First-principles data

Boltzmann equation in PET-OMat, on a structure that the potential relaxed and DFT didn't run on ZnV2O4 [Fd-3m], temperature: 300 finished: mean lattice thermal conductivity at 300 K by the Boltzmann equation in a learned potential = 17.29 W/(m K), lattice thermal conductivity in its best direction at 300 K by the Boltzmann equation in a learned potential = 17.29 W/(m K), lattice thermal conductivity in its worst direction at 300 K by the Boltzmann equation in a learned potential = 17.29 W/(m K), ratio of the best direction's lattice thermal conductivity to the worst's at 300 K by the Boltzmann equation in a learned potential = 1.00, mean lattice thermal conductivity with one isotope of each element at 300 K by the Boltzmann equation in a learned potential = 17.56 W/(m K), mean width of the phonons, as a share of their frequency, at 300 K by the Boltzmann equation in a learned potential = 1.40 %
r2SCAN run on InRh3Ca2 [R-3m, rhombohedral], (01-12)-oriented surface finished: surface energy = 1.2 J/m2
HSE06 run on HfTiO4 [P2/c] finished: computed least direct gap = 5.02 eV, computed band gap with spin-orbit coupling = 4.98 eV, density = 7.29 g/cm³, energy above competing phases = 27 meV/atom [measured: HfTiO4 (Pbcn): density 7.21 g/cm³; HfTiO4 (orthorhombic, Pbcn): optical gap 3.42 eV (nanostructure, nanocrystalline sputtered film, allowed indirect transition, optical transmission)]
PBEsol run on Ge4MoO11 [P-1, triclinic] finished: bulk modulus = 180 GPa